r2SCAN meta-GGA predicts that Ba2FeO2F2 in No. 139 (using the Sr2FeO2F2 cell parameters) has a density of states N(E) averaged over approximately EF ± 0.2 eV of 0.106 states/eV per atom, a spin polarization ratio near the Fermi energy of -48.39 % and a largest local spin magnetic moment μ_spin of 3.281 Bohr magnetons. HSE06 hybrid DFT predicts that Sc3NiGa3Si2 in No. 189 has a density of states N(E) averaged over approximately EF ± 0.2 eV of 0.342 states/eV per atom. r2SCAN meta-GGA predicts that ZrIr2Zn in No. 225 (using the ZrCu2Zn cell parameters) has a density of states N(E) averaged over approximately EF ± 0.2 eV of 0.086 states/eV per atom and a (ρλ)_avg over directions of 76.90 10⁻¹⁶ Ω m². r2SCAN meta-GGA gives Hf2SiO in No. 194 ((0001) in-plane biaxial strain of +1%) a density of states N(E) averaged over approximately EF ± 0.2 eV of 0.279 states/eV per atom, an energy relative to the unstrained structure of 2.171 meV/atom and an average in-plane stress (tensile positive) of 2.368 GPa. r2SCAN meta-GGA gives BAl2PAs2 in No. 71 a density of states N(E) averaged over approximately EF ± 0.2 eV of 0.356 states/eV per atom. DFT (PBEsol) gives TiNbV4 in No. 216 a density of states N(E) averaged over approximately EF ± 0.2 eV of 1.800 states/eV per atom, a G_VRH of 20.11 GPa, a Young's modulus (Voigt–Reuss–Hill average) of 58.17 GPa, an elastic stiffness constant C11 of 205.0 GPa, an elastic stiffness constant C12 of 166.5 GPa and an elastic stiffness constant C44 of 20.71 GPa. HSE06 hybrid DFT gives NbAgCu4 in No. 216 a density of states N(E) averaged over approximately EF ± 0.2 eV of 0.338 states/eV per atom, a G_VRH of 68.60 GPa, a Young's modulus (Voigt–Reuss–Hill average) of 178.5 GPa, an elastic stiffness constant C11 of 226.2 GPa, an elastic stiffness constant C12 of 111.0 GPa and an elastic stiffness constant C44 of 77.12 GPa. r²SCAN+rVV10+SOC gives CoGe in No. 62 ((010) in-plane biaxial strain of -3%) a density of states N(E) averaged over approximately EF ± 0.2 eV of 0.781 states/eV per atom, an energy relative to the unstrained structure of 11.19 meV/atom and an average in-plane stress (tensile positive) of -3.424 GPa. rMS-RPBEl predicts that Hf3ZrCN3 in No. 221 ((110) in-plane biaxial strain of -0.8%) has a density of states N(E) averaged over approximately EF ± 0.2 eV of 0.268 states/eV per atom. DFT (PBEsol) gives TiAlN2 in No. 141 a density of states N(E) averaged over approximately EF ± 0.2 eV of 0.283 states/eV per atom, a G_VRH of 201.7 GPa, a Young's modulus (Voigt–Reuss–Hill average) of 486.6 GPa, an elastic stiffness constant C11 of 517.9 GPa, an elastic stiffness constant C12 of 174.3 GPa and an elastic stiffness constant C13 of 140.8 GPa. As measured, Ti0.5Al0.5N (alloy) has a Young's modulus of 450 GPa (film, sputtered coating, approximate value, residual stress -1.5 GPa). r2SCAN meta-GGA predicts that PtNi5 in No. 187 (using the CoNi5 cell parameters) has a density of states N(E) averaged over approximately EF ± 0.2 eV of 1.634 states/eV per atom, a spin polarization ratio near the Fermi energy of -82.03 % and a largest local spin magnetic moment μ_spin of 0.796 Bohr magnetons. WC predicts that Ti3Ir2PdAl3 in No. 189 has a density of states N(E) averaged over approximately EF ± 0.2 eV of 0.378 states/eV per atom. r2SCAN meta-GGA gives BaLa3Pd in No. 221 (using the BaSr3Pd cell parameters) a density of states N(E) averaged over approximately EF ± 0.2 eV of 2.280 states/eV per atom. HSE06 hybrid DFT gives Hf2Au3 in No. 129 a density of states N(E) averaged over approximately EF ± 0.2 eV of 0.221 states/eV per atom. DFT (PBEsol) gives Rh2NiCu4 in No. 139 a density of states N(E) averaged over approximately EF ± 0.2 eV of 1.138 states/eV per atom, a spin polarization ratio near the Fermi energy of -14.69 % and a largest local spin magnetic moment μ_spin of 0.292 Bohr magnetons. DFT (PBEsol) predicts that Ti3W in Cmcm has a density of states N(E) averaged over approximately EF ± 0.2 eV of 1.516 states/eV per atom. HISS+SOC gives LaAu2Si2 in No. 139 a density of states N(E) averaged over approximately EF ± 0.2 eV of 0.198 states/eV per atom. WC gives YPd2As2 in No. 164 (using the YCu2As2 cell parameters) a density of states N(E) averaged over approximately EF ± 0.2 eV of 0.519 states/eV per atom. WC gives Hf2Zr3N4 in No. 164 a density of states N(E) averaged over approximately EF ± 0.2 eV of 0.508 states/eV per atom. optB88-vdW predicts that HfTiB4 in No. 47 has a density of states N(E) averaged over approximately EF ± 0.2 eV of 0.124 states/eV per atom. r2SCAN meta-GGA predicts that NbPt in No. 123 has a density of states N(E) averaged over approximately EF ± 0.2 eV of 0.571 states/eV per atom and an average Fermi velocity of 6.382 10⁵ m/s. r²SCAN+SOC gives Ti2VGe6 in No. 21 a density of states N(E) averaged over approximately EF ± 0.2 eV of 0.375 states/eV per atom. DFT-LDA gives SrCa2Si in No. 123 (remark: doubtful) a density of states N(E) averaged over approximately EF ± 0.2 eV of 0.813 states/eV per atom. r2SCAN meta-GGA predicts that SrSi2 in No. 164 has a density of states N(E) averaged over approximately EF ± 0.2 eV of 0.173 states/eV per atom, an average Fermi velocity of 6.454 10⁵ m/s, a free-carrier plasma energy averaged over all directions of 2.934 eV, an in-plane Drude plasma frequency of 3.156 eV, an intraband plasma frequency ωp (E ∥ c) of 2.429 eV and a (ρλ)_avg over directions of 40.11 10⁻¹⁶ Ω m². r²SCAN+SOC gives Sc4SnC2Sb in P-6m2 a density of states N(E) averaged over approximately EF ± 0.2 eV of 0.344 states/eV per atom. HSE12s gives SrTaPt in No. 129 a density of states N(E) averaged over approximately EF ± 0.2 eV of 0.710 states/eV per atom. OFR2 predicts that Pt4Pd in No. 166 has a density of states N(E) averaged over approximately EF ± 0.2 eV of 1.814 states/eV per atom. DFT (PBEsol) predicts that Ti5CN4 in No. 187 has a density of states N(E) averaged over approximately EF ± 0.2 eV of 0.850 states/eV per atom, a spin polarization ratio near the Fermi energy of 1.70 % and a largest local spin magnetic moment μ_spin of 0.170 Bohr magnetons. HSE06 hybrid DFT gives Hf2MoAu in No. 123 a density of states N(E) averaged over approximately EF ± 0.2 eV of 0.636 states/eV per atom and an average Fermi velocity of 4.547 10⁵ m/s. MS1 gives V2PdSi2 in No. 71 (using the Ti2PdSi2 cell parameters) a density of states N(E) averaged over approximately EF ± 0.2 eV of 0.491 states/eV per atom. DFT-LDA gives Sc2MgSi2 in No. 127 (remark: doubtful) a density of states N(E) averaged over approximately EF ± 0.2 eV of 0.383 states/eV per atom. DFT (PBEsol) predicts that CaAg3Si in No. 107 has a density of states N(E) averaged over approximately EF ± 0.2 eV of 0.449 states/eV per atom, a free-carrier plasma energy averaged over all directions of 5.426 eV, an in-plane Drude plasma frequency of 5.174 eV, an intraband plasma frequency ωp (E ∥ c) of 5.897 eV, a (ρλ)_avg over directions of 12.29 10⁻¹⁶ Ω m² and a basal-plane ρλ of 12.76 10⁻¹⁶ Ω m².